Calculated properties

1. orthorhombic CaGe$_{2}$O$_{5}$: r2SCAN mean Bader basin volume (Ca) 11.1 Å³, mean Bader basin volume (Ge) 6.6 Å³, mean Bader basin volume (O) 12.5 Å³
2. AgSi$_{23}$ (Pm$\bar{3}$n): r2SCAN states at the Fermi level 0.11 per eV per atom
3. La$_{2}$IrO$_{5}$ (I4/m): r2SCAN electrons per atom (filled shells, O 2p) 4.8, band centre from the valence band top (filled shells, O 2p) -3.11 eV
4. BaY2O4 (Pnma): r2SCAN electron mass (along b) 0.40 m_e, electron mass (along c) 0.92 m_e, electron mass (along a) 1.2 m_e
5. La$_{4}$SiBr$_{6}$ (Pbam): r²SCAN+rVV10 field gradient Vzz (Si) -0.56 ×10²¹ V/m², field gradient's asymmetry (Si) 0.20
6. C$_{14}$H$_{14}$F$_{2}$N$_{2}$NiO$_{10}$S$_{2}$ (P$\bar{1}$): r²SCAN+rVV10 net magnetic moment 0.0 μB/atom
7. Rb$_{2}$U$_{3}$IrO$_{12}$ (R$\bar{3}$m): r2SCAN nearest neighbours (Ir–O) 1.97 Å, nearest neighbours (U–O) 2.01 Å, nearest neighbours (Rb–O) 3.37 Å
8. C10H26IKN2O6 (P-1): r²SCAN+rVV10 electrons per atom (filled shells, K 3p) 6.0, band centre from the valence band top (filled shells, K 3p) -11.44 eV, electrons per atom (filled shells, C 2p) 2.8, band centre from the valence band top (filled shells, C 2p) -5.52 eV, electrons per atom (filled shells, O 2p) 4.8, band centre from the valence band top (filled shells, O 2p) -3.11 eV
9. C$_{6}$H$_{8}$N$_{2}$S$_{4}$ (P2$_{1}$/c): r²SCAN+rVV10 mean Bader basin volume (C) 8.7 Å³, mean Bader basin volume (H) 5.9 Å³, mean Bader basin volume (N) 14.5 Å³, mean Bader basin volume (S) 25.1 Å³
10. Ba$_{2}$Cu$_{2}$SeSF$_{2}$ (P4mm): r²SCAN shifted to the HSE06 gap refractive index at 589 nm (across c) 2.45, refractive index at 589 nm (along c) 2.26
11. Mg$_{30}$ZnCrO$_{32}$ (P4/mmm): r²SCAN+U site moments (Cr) 3.16 μB
12. Y2Pt3CuGa4 (P-4m2): r2SCAN resistivity times mean free path along worst axis 34.1 ×10⁻¹⁶ Ω m²